crystal  space group  system  functional  remark  result
the transition state of the gas-phase abstraction SiH(N(CH3)2)3 + NH2 → SiH(N(CH2)(CH3))(N(CH3)2)2 + NH3  -  doublet path  ωB97X-D3(BJ)  -  length of the C-H bond being cleaved 1.23 Å; Mayer bond order for the C-H bond being cleaved 0.69; bond-forming N···H distance 1.45 Å; Mayer bond order of the forming N-H bond 0.35
Al2O3-covered Si(001)  -  added P atom (bonded to 3 Si at 2.27 to 2.31 Å; 0.7 Å into the Si from the interface) at a Si dangling bond (backed by three Si) with P in place of the Si (charge 0; 0.7 Å into the Si from the interface) in a stack  HSE06  one small model of the interface  net charge on P from ground-state IAO population analysis -0.21 e
orthorhombic RhSi  Pnma  Ir dissolved, chemical-potential range limited by precipitation of the pure elements or by vacancies forming spontaneously, without other compounds as competing phases  r2SCAN  this method missed its lab check  equilibrium activation energy Q for diffusion via Rh vacancies in the Rh-rich limit, measured from its lowest-energy site 5.88 eV; activation energy for Rh-vacancy-mediated diffusion at equilibrium under Si-rich conditions, referenced to the most stable site 4.19 eV
amorphous In-Zn oxide (In:Zn = 1:3)  -  Zn atom (bonded to 4 O at 1.90 to 2.03 Å) (the 4th highest in coupling of 4 such), defect-free, quenched sample 5  r2SCAN  such values missed their lab check; a learned potential made the glass  ⁶⁷Zn NQCC (C_Q) -22.8 MHz; asymmetry parameter of the nuclear quadrupole interaction 0.55
hydroxylated monoclinic ZrO2(-111) surface (4.5 bridging OH/nm²)  -  surface O atom (bonded to Zr, and to Zr of the adsorbate; 0.6 Å above the adsorbate-free surface's top heavy atom) beside the adsorbed product of the step O-H* + O-Zr(NMe2)3* → (O)2Zr(NMe2)2* + HNMe2 (earlier: Zr(NMe2)4 binds at O-H and loses NMe2 as HNMe2), surface coverage 0.75 nm⁻²  r2SCAN on r2SCAN+rVV10 geometries  the product may have lower forms  ground-state partial charge on O from Bader analysis -1.23 e; Bader atomic charge q(O) in the core-hole final state, hole charge counted -0.76 e
amorphous gallium-zinc oxide (1:5 Ga:Zn)  -  O atom (bonded to 3 Zn at 1.87 to 1.93 Å), pristine, quenched model 5  r2SCAN  such values missed their lab check; a learned potential made the glass  ¹⁷O quadrupolar coupling constant C_Q 2.77 MHz; asymmetry parameter of the nuclear quadrupole interaction 0.09
3C-GaP  -  N_P–Zn_Ga pair, charge -1, atom: Zn with 1 N at 2.13 Å and 3 P at 2.41 Å, part of the defect  r2SCAN  -  ground-state q_Bader(Zn) 0.78 e
amorphous indium-zinc oxide (1:2 In:Zn)  -  Zn atom (bonded to 4 O at 1.94 to 2.05 Å), pristine, quenched model 4  r2SCAN  such values missed their lab check; a learned potential made the glass  ⁶⁷Zn NQCC (C_Q) 13.2 MHz; asymmetry parameter of the nuclear quadrupole interaction 0.66